Computed values

r2SCAN+rVV10 run on monoclinic AgBCs2Se4 [Pc, no. 7] finished: magnetic moment = 0.00 μB/atom
GGA-PBE run on LuAlO3 [C2/c] finished: magnetic moment = 0.00 μB/atom
r²SCAN run on orthorhombic B2CoY [Pnma, no. 62] finished: magnetic moment = 0.00 μB/atom
r2SCAN+U run on monoclinic CoO3V [Cc, no. 9] finished: magnetic moment = 0.40 μB/atom
HSE run on orthorhombic F3Ni2O [Amm2, no. 38] finished: magnetic moment = 0.00 μB/atom
r²SCAN run on tetragonal Co4Ge2Lu [P42/mnm, no. 136] finished: magnetic moment = 0.87 μB/atom
r2SCAN+rVV10 run on tetragonal AlCl4Cs [P4/n, no. 85] finished: magnetic moment = 0.00 μB/atom
r²SCAN run on Ba4Ni3Ge20 [Pm-3n] finished: magnetic moment = 0.00 μB/atom
r²SCAN run on trigonal CHf5Lu2Zr2 [P-3m1, no. 164] finished: magnetic moment = 0.00 μB/atom
r2SCAN+U+rVV10 run on orthorhombic Cl5FeRb3 [Cmcm, no. 63] finished: magnetic moment = 0.00 μB/atom
r²SCAN run on KBaRu4Ge4 [F222] finished: magnetic moment = 0.00 μB/atom
r2SCAN+rVV10 run on tetragonal Cl4NRe [I4, no. 79] finished: magnetic moment = 0.00 μB/atom
GGA-PBEsol run on orthorhombic Er2Re2Si3Ti [Cmcm, no. 63] (remark: 4f moments left out) finished: magnetic moment = 0.00 μB/atom
GGA-PBE run on hexagonal ScTi [P-6m2, no. 187] finished: magnetic moment = 0.00 μB/atom
r²SCAN run on YbZnGe [P63/mmc] finished: magnetic moment = 0.00 μB/atom
GGA-PBE run on lautite (AsCuS) finished: magnetic moment = 0.00 μB/atom
r2SCAN+U+rVV10 run on monoclinic Cl6CrPd [C2/m, no. 12] (remark: the magnetic order is undecided) finished: magnetic moment = 0.25 μB/atom
r2SCAN+U run on tetragonal F6MgMn2 [P42/mnm, no. 136] finished: magnetic moment = 0.00 μB/atom
r²SCAN run on cubic Mn7O8 [Fm-3m, no. 225] finished: magnetic moment = 0.20 μB/atom
r²SCAN run on rhombohedral Al7La3SiSr [R3m, no. 160] finished: magnetic moment = 0.00 μB/atom
HSE run on monoclinic BiF5Hf2O3 [Cm, no. 8] finished: magnetic moment = 0.00 μB/atom
r²SCAN run on cubic LuMn2S4 [Fd-3m, no. 227] finished: magnetic moment = 1.29 μB/atom
r²SCAN run on cubic Ag4Ho3Sb4 [P-43m, no. 215] (remark: 4f moments left out) finished: magnetic moment = 0.00 μB/atom
GGA-PBE run on HfV2 [Imma] finished: magnetic moment = 0.00 μB/atom